Compound & Case & Functional & Remark & Result \\
\hline
Ni at the Σ17 symmetric tilt GB in fcc Cu with boundary plane (410) and tilt axis [001] & 1.26 solute atoms per nm² & r2SCAN & this method missed its lab check; the solute's site lies off the boundary plane & segregation energy at the most stable site, relative to the most stable site in bulk Cu (negative = bound) 0.00 eV \\
diffusion of B along the Cu(111)–TaN(0001) coincidence boundary, with N-terminated WC-type TaN & matched at 4:3 surface cells, rotated by 30°, TaN strained by -0.6% and -0.6% & r2SCAN & this method missed its lab check; an idealized interface & segregation energy relative to the most stable site in bulk Cu (negative = favourable) -1.49 eV \\
Mg diffusion along the coincidence interface of Cu(111) with N-terminated TiN(111) & matched at 4:3 surface cells, rotated by 30°, TiN strained by -2.4% and -2.4% & PBEsol & the same calculation in r2SCAN missed its lab check; an idealized interface & segregation energy relative to the most stable site in bulk Cu (negative = favourable) -1.02 eV \\
Zr diffusion along the coincidence-site-lattice interface between Cu(111) and Ru(0001) & matched at 13:12 surface cells, rotated by 16.1°, Ru strained by -2.7% and -2.7% & RPBE & the same calculation in r2SCAN missed its lab check; an idealized interface & segregation energy relative to the most stable site in bulk Cu (negative = favourable) -1.06 eV \\
Zr migration along the coincidence-lattice interface of Cu(111) with Si-terminated 3C-SiC(111) & matched at 13:9 surface cells, rotated by 13.9°, SiC strained by -1.4% and -1.4% & r2SCAN & this method missed its lab check; an idealized interface; may depend on the cell's width & segregation energy relative to the most stable site in bulk Cu (negative = favourable) -1.07 eV \\